Within rev-vdW-DF2, the Cl_Ni substitutional defect in the first atomic layer of the Ni-terminated δ-Ni<sub>2</sub>Si(100) surface (lattice parameters b < a < c, Cl moves off the lattice site on relaxation) (remark: this method missed its lab check on pure metals; metastable, as the impurity lies lower away from the site; reference state: metastable, as a structure with a displaced host atom lies lower) is found to have a segregation energy E<sub>seg</sub> with respect to the same type of site at a depth of 4.4 Å (negative if this site is favoured) of -5.36 eV.

Within RPBE on r2SCAN geometries, Ti substituting for Ta at the (0001) stacking fault in TaSi<sub>2</sub> (P6<sub>2</sub>22) (fault vector 1/6[2-1-10]) (remark: not checked against measurements) is found to have a segregation energy at the site closest to the fault plane (negative = bound) of 0.175 eV and an E<sub>seg</sub> at the most stable site near the fault, negative for binding of 0.044 eV.

Within r2SCAN meta-GGA, molybdenum on an aluminum site at an antiphase domain boundary lying on (112) in RuAl (Pm-3m) (1/2[11-1] shift, after a sideways translation away from the ideal geometry) (remark: not checked against measurements; may be too low, as whole planes slid) is found to have a segregation energy at the site closest to the fault plane (negative = bound) of 0.089 eV.

Within RPBE on rescaled rev-vdW-DF2 geometries, P_Ta in ε-TaN(10-11) (N termination, site depth 0.6 Å) (P displaced from the lattice site after relaxation) (remark: the same calculation in rev-vdW-DF2 missed its lab check on pure metals; reference state: metastable, as a structure with a displaced host atom lies lower) is found to have a segregation energy E<sub>seg</sub> with respect to the same type of site at a depth of 3.7 Å (negative if this site is favoured) of -4.49 eV.

Within r2SCAN meta-GGA, B_i at the I2 fault lying in the (0001) plane in Hf (P6<sub>3</sub>/mmc) (remark: not checked against measurements) is found to have a segregation energy at the lowest-energy site in the fault (negative = bound) of -0.532 eV.

Within r2SCAN (VASP), one Hf atom replacing one Si atom at the (3,1)-type single Shockley SF on (0001) in SiC (P6<sub>3</sub>mc) (4H polytype, Zhdanov notation read towards the Si face, charge state 0) (remark: not checked against measurements) is found to have a ΔE<sub>seg</sub> = E(site nearest fault plane) − E(bulk cubic site) of 0.212 eV and a ΔE<sub>seg</sub> (most stable site near the fault vs. bulk cubic site, < 0 if bound) of -0.006 eV.

Within HSE06 on r2SCAN geometries, Li interstitial at the (111) intrinsic stacking fault in GaN (F-43m) (charge state +1) (remark: not checked against measurements) is found to have a minimum segregation energy over sites in the planar fault, for the side of the polar fault on which the defect has the lower energy, negative if bound to the fault of 0.371 eV and a dopant segregation energy at the most favorable site near the fault, taken from the side of the polar fault with the lower dopant energy, negative values meaning segregation is favored of -0.009 eV.

Within r2SCAN meta-GGA, Si on Al's site at the inversion domain boundary of the type IDB* on (10-10) in AlN (P63mc) (charge +1) (remark: not checked against measurements) is found to have a segregation energy at the site closest to the fault plane (negative = bound) of 0.035 eV and an E<sub>seg</sub> at the most stable site near the fault, negative for binding of -0.096 eV.